DFT results

| formula | symmetry | system | functional | remark | result |
|---|---|---|---|---|---|
| Mg2Rh5NiB2 | #127 | neutral Mg-site vacancy, 40-atom supercell | r²SCAN | doubtful | net spin moment of the cell 5.445 μB; largest spin moment on one atom 0.978 μB |
| Ba2VPO7 | #8 | neutral Ba interstitial, 33-atom supercell | r²SCAN | - | net spin moment of the cell 2 μB; largest spin moment on one atom 0.725 μB |
| AgZn3GaS5 | P1 | Tl substituting for Zn (site 4 of 6), 1 in 12 | r2SCAN+D3(BJ) | - | net spin moment of the cell 1 μB; largest spin moment on one atom 0.206 μB |
| thortveitite-type indium disilicate | - | Li substitutional on In, sublattice concentration 1/6 | vdW-DF2 | - | net spin moment of the cell 2 μB; largest spin moment on one atom 0.309 μB |
| WZ indium arsenide | - | Ti substitutional on In, sublattice concentration 1/18 | r2SCAN+D3(BJ) | doubtful: the moment doesn't fit the electron count, so bands are partly filled on this k-mesh | net spin moment of the cell 0.750 μB; largest spin moment on one atom 0.664 μB |
| K2SrNiN6O12 | #202 | neutral antisite Sr on the K sublattice, 44-atom supercell | PBEsol | - | net spin moment of the cell 4.999 μB; largest spin moment on one atom 1.315 μB |
| RuPdGa2 | #225 | Co substitutional on Ru, sublattice concentration 1/8 | PBEsol | doubtful | net spin moment of the cell 0.409 μB |
| angelellite (Fe4As2O11) | - | neutral Fe-site vacancy (site 2 of 2), 34-atom supercell | r2SCAN+rVV10 | not the ground state | net spin moment of the cell 32 μB; largest spin moment on one atom 4.028 μB |